crystal & space group & functional & conduction-band effective mass [m_0] \\
\hline
CsAmCl$_3$ & P4/mbm & r²SCAN+rVV10 & 0.39 \\
CsCeCr$_2$O$_8$ & C2/m & r²SCAN+U & 2.80 \\
Hg$_2$CdSe$_2$S & Cmc2$_1$ & HSE06 + spin-orbit coupling & 0.07 \\
C16H11BrO2 & P-1 & r²SCAN+rVV10 & 3.50 \\
CaNiFeO(PO$_4$)$_2$ & Pnma & r²SCAN+U & 3.50 \\
α-quartz-type BeF$_2$ & - & DFT-r2SCAN & 0.65 \\
CsTa3O6(SeO3)2 & P-3m1 & DFT-r2SCAN & 1.20 \\
Cu$_2$ZnGeTe$_2$S$_2$ & C2 & DFT-r2SCAN & 0.19 \\
Eu2SiSe4 & P21/m & r²SCAN+rVV10 & 0.50 \\
FrRb$_2$PtO$_4$ & Immm & DFT-r2SCAN & 17.00 \\
Na2NpCl5 & Cmcm & r²SCAN+rVV10 & 19.00 \\
Na$_{10}$EuSn$_{12}$ & I-43m & DFT-r2SCAN & 0.59 \\
NaZnInCl$_4$ & P2$_1$/m & r²SCAN+rVV10 & 1.10 \\
Rb$_2$SrNpO$_4$ & P2/m & DFT-r2SCAN & 15.00 \\
Ba(AsF$_6$)(BF$_4$) & Pnma & DFT-r2SCAN & 1.40 \\
ZnMoF5 & P21/c & r²SCAN+U & 0.60 \\
Ti$_3$Pt$_4$Bi$_2$Sb$_2$ & I-42m & DFT-r2SCAN & 0.58 \\
FrTl(SO$_4$)$_2$ & R-3 & DFT-r2SCAN & 1.70 \\
olivine-type CaMnSiO$_4$ & - & r²SCAN+U & 0.49 \\
PbTbCuSe3 & Pnma & DFT-r2SCAN & 0.63 \\
UH2Br2 & C2/m & r²SCAN+rVV10 & 4.80 \\
Ca$_5$As$_3$H & P6$_3$/mcm & DFT-r2SCAN & 1.20 \\
BaV13O18 & P1 & r²SCAN+U & 20.00 \\
CaGeS$_2$ & Pmn2$_1$ & DFT-r2SCAN & 0.43 \\